Compound  Space group  Case  Functional  ER of the wire-grid polarizer (WGP) at 235 nm [dB]  WGP transmittance at 235 nm [%]
monoclinic Cu₃Co₂RhO₆ (copper cobalt rhodium oxide)  C2/m  gap: HSE06, wavelength: 235, period: 100, width: 30, height: 150  Meep, on r2SCAN+U with the gap of HSE06  44.4  30